Calculated properties

r2SCAN+rVV10 gives a short-circuited SrRuO3/PbTiO3/SrRuO3 (001) capacitor with a tetragonal P4mm film and SrO-terminated electrodes (17 cation planes thick, ending in TiO2, cubic perovskite SrRuO3 strained to fit the film, abrupt single-domain model, with Nb in place of all the outermost cations at its top interface, polarized away from the top interface, reached by spontaneous reversal from the opposite polarity) (remark: not checked against measurements; sensitive to the k-mesh; carriers spilled into the film in r2SCAN+rVV10, so barriers and fields reflect a pinned band edge, not the interface) an electric displacement D at the film center of 81.0 μC/cm².